Simulation summary

r2SCAN meta-GGA run on SbGe2BiSe5 [P3m1, No. 156] (remark: doubtful: it includes the strain energy of another functional's geometry) finished: formation energy from the elements = -0.2 eV atom⁻¹